Computed values

## PtS2Se2Zr, atomically thin sheet
PBE results
lattice constant a: 3.692 Å
lattice constant b: 6.114 Å
mean distance to the nearest neighbour: 2.492 Å
height between the outermost atoms: 3.163 Å

## orthorhombic O6PbRu2Sr (Imm2)
PBE results
lattice constant a: 5.594 Å
lattice constant b: 7.897 Å
lattice constant c: 5.685 Å
density: 7.842 g/cm³
mean distance to the nearest neighbour: 2.111 Å

## orthorhombic O4SnTi (Pmn21)
PBEsol results
lattice constant a: 3.077 Å
lattice constant b: 9.392 Å
lattice constant c: 4.685 Å
density: 5.656 g/cm³
mean distance to the nearest neighbour: 1.990 Å

## orthorhombic ordered PdGe0.5Si0.5 (Pmc21), (001)-plane biaxial strain: -3%
PBEsol results
lattice constant a: 3.413 Å
lattice constant b: 5.962 Å
lattice constant c: 5.837 Å
density: 8.768 g/cm³
mean distance to the nearest neighbour: 2.451 Å
shortest distance from Si to its first shell of neighbours: 2.436 Å

## tetragonal ordered Hf0.75Zr0.25O2 (P-42m), (001)-plane biaxial strain: +1.6%
PBE results
lattice constant a: 5.183 Å
lattice constant c: 5.219 Å
density: 8.938 g/cm³
mean distance to the nearest neighbour: 2.090 Å
shortest distance from Zr to its first shell of neighbours: 2.094 Å
longest distance from Zr to its first shell of neighbours: 2.094 Å

## orthorhombic HfO6PbSrTi (Pmm2), under uniaxial strain of -2.4% in the [100] direction
PBEsol results
lattice constant a: 5.484 Å
lattice constant b: 5.673 Å
lattice constant c: 4.190 Å
density: 7.864 g/cm³
mean distance to the nearest neighbour: 2.048 Å
shortest distance from Sr to its first shell of neighbours: 2.607 Å

## orthorhombic O5TiW (Amm2), under uniaxial strain of +0.8% in the [010] direction
LDA results
lattice constant a: 3.741 Å
lattice constant b: 3.810 Å
lattice constant c: 12.50 Å
density: 5.809 g/cm³
mean distance to the nearest neighbour: 1.878 Å
shortest distance from W to its first shell of neighbours: 1.813 Å

## Li4Cu2Mn3F18 (C2)
PBE+U results
lattice constant a: 15.05 Å
lattice constant b: 8.948 Å
lattice constant c: 4.697 Å
β of the conventional cell: 92.90 °